Simulation summary

CuCo7 [Cmm2] | PET-OMat-S (machine-learned potential) | bulk modulus B: 176 GPa
InGaSeTe [R3m] | PBE+D4 | bulk modulus B: 30 GPa
ThFeSe3 [Cmcm] | SevenNet-l3i5 (machine-learned potential) | bulk modulus B: 107 GPa
spinel CdAl2S4 [Fd-3m] | PBEsol | bulk modulus B: 87 GPa; vs expt.: CdAl2S4 (defect chalcopyrite, I-4): bulk modulus = 44.6 GPa (second-order Birch-Murnaghan fit, high-pressure X-ray diffraction)
Mn3NCl3 [Pm-3m] | PET-OMat-S (machine-learned potential) | bulk modulus B: 58 GPa
Si2SnGeO8 [Cmm2] | MACE-MPA-0 (machine-learned potential) | bulk modulus B: 229 GPa
HfZr2Cr [Pmmm] | MACE-MPA-0 (machine-learned potential) | bulk modulus B: 83 GPa
Hf6TiC7 [R-3m] | SevenNet-0 (machine-learned potential) | bulk modulus B: 251 GPa
Mg2CdCaSe4 [Cm] | SevenNet-0 (machine-learned potential) | bulk modulus B: 41 GPa
ZrNiGe [F-43m], on the lattice of TiNiGe | MACE-MPA-0 (machine-learned potential) | bulk modulus B: 255 GPa
IrCuAl4 [P4/mmm] | PET-OMat-S (machine-learned potential) | bulk modulus B: 115 GPa
LaYTi2O6 [P-3m1] | MACE-MPA-0 (machine-learned potential) | bulk modulus B: 147 GPa
In3PAs2 [P3m1] | GFN1-xTB (tight binding) | bulk modulus B: 57 GPa
Cs5AgSe3 [P-62m] | PET-OMat-S (machine-learned potential) | bulk modulus B: 11 GPa
In4PAs2Sb [Pmm2] | PBE | bulk modulus B: 47 GPa
alpha-Ti | PBEsol | bulk modulus B: 120 GPa; vs expt.: bulk modulus = 105.1 GPa (isothermal)
GaSb-I | PBEsol | bulk modulus B: 51 GPa; vs expt.: bulk modulus = 56.3 GPa (zincblende)
Sr2RuFeO6 [Fm-3m] | MACE-MPA-0 (machine-learned potential) | bulk modulus B: 164 GPa
K2IBr [P4/mmm] | PET-OMat-S (machine-learned potential) | bulk modulus B: 12 GPa
wurtzite InN | LDA | bulk modulus B: 144 GPa; vs expt.: bulk modulus = 139 GPa (wurtzite, X-ray)
ScNi3 [Pm-3m] | PBEsol | bulk modulus B: 165 GPa
wurtzite BAs [P63mc] | MACE-MPA-0+D3(BJ) (machine-learned potential) | bulk modulus B: 173 GPa; vs expt.: BAs (cubic, F-43m): bulk modulus = 148 GPa
WP [I4_1md] | PBE | bulk modulus B: 242 GPa
In4AsP3 [P-43m] | PET-MAD-S 1.6 (machine-learned potential) | bulk modulus B: 62 GPa